First-principles data

Calculations on Ti2CoNi (P4/mmm) with r²SCAN yield a formation enthalpy of -0.36 eV atom⁻¹. With r2SCAN+rVV10, we obtain for the (11-1) Ti5N2 surface (C2/c, No. 15) a surface energy γ of 2.64 J/m^2. Calculations on CaMg7Zn56O64 (Cm) with r²SCAN yield a volume per atom of 11.9 Å³/atom. Calculations on Hg2Th (P63/mmc, No. 194) with r²SCAN yield a net spin moment of 0.00 μB per atom. Calculations on ThLi2N2 (P-3m1, No. 164) with HSE yield a computed minimum direct band gap of 3.46 eV and a computed Eg (with SOC) of 3.19 eV. With the study of a defect (r2SCAN+rVV10, against HSE06's band edges), we obtain for an interstitial H atom in ordered Mg0.75Cd0.25Te (P-43m, No. 215) a formation energy of the defect with the Fermi level at mid-gap, under growth conditions that favour it of 2.01 eV. Measurements on V2O5 (Pmmn) find a formation enthalpy of -1551 kJ/mol, or -2.296 eV/atom (orthorhombic, 298 K). Calculations on V2O5 (Pmmn, No. 59) with HSE yield a formation enthalpy of -2.35 eV atom⁻¹. Calculations on Hf4ZrC5 (I4/m) with RPBE yield a RPBE adsorption energy of C of 2.33 eV. Calculations on FeTa8 (R-3, No. 148) with r²SCAN yield a net spin moment of 0.00 μB per atom. With r²SCAN, we obtain for Ir3SrB2 (P6/mmm, No. 191) a surface energy of the most stable facet and termination in the B-rich limit of 1.70 J/m^2. Calculations on the (221) Zr8C3N2 surface (C2/m, No. 12) with r2SCAN+rVV10 yield a work function φ of 3.53 eV. With HSE, we obtain for Bi3NbO7 (C2221) a min[E_CB2(k) − E_CB1(k)] for k near the CBM (HSE06, up to 5 eV) of 0.17 eV.